Q: What does rev-vdW-DF2 give for HCOOH* on O-precovered Mo(110), 10.7 O nm⁻² (1.12 nm² of surface per periodic cell) (remark: the layer rearranges into a lower form than its reference)?
A: The shortest interfacial O–Mo bond, adsorbate O to surface Mo is 2.20 angstrom, the longest oxygen-carbon bond length in the adsorbate is 1.28 angstrom, the intramolecular C–H bond length of the adsorbed species is 1.10 angstrom and the intramolecular O–H bond length of the adsorbed species is 1.06 angstrom.